Simulation summary

LDA run on molybdenum sulfoselenide (C2/m, monoclinic) finished: enthalpy of formation = -0.90 eV/atom
PBEsol run on PtNiSi (F-43m), (110) surface, 9.7 Å film finished: average distance from each atom to its closest neighbor = 2.342 Å, extent of the slab's atomic coordinates along the surface normal = 7.861 Å, smallest interatomic separation = 2.300 Å
WC run on wurtzite InN (P63mc) finished: calculated energy of the lowest unoccupied state relative to the highest occupied state = 0.000 eV
r²SCAN+rVV10 run on Ni2TlS2, (101)-oriented film, about 7 Å thick, with O for the outermost S finished: calculated band gap Eg = 0.00 eV